RuCa4N4 (P-1)
functional: PBEsol
lowest optical phonon at the zone centre (negative if imaginary): 123.7 cm⁻¹

W3Nb2Al (P4/mmm)
functional: HSE06
lowest optical phonon at the zone centre (negative if imaginary): 87.18 cm⁻¹

BI3 (P6_3/m), under 4 GPa
functional: HSE06+D3
lowest optical phonon at the zone centre (negative if imaginary): 42.74 cm⁻¹

RbK2TlBr4 (P2/m)
functional: PBEsol
lowest optical phonon at the zone centre (negative if imaginary): 29.99 cm⁻¹
mean electronic relative permittivity: 3.087
long-wavelength refractive index (mean over directions): 1.757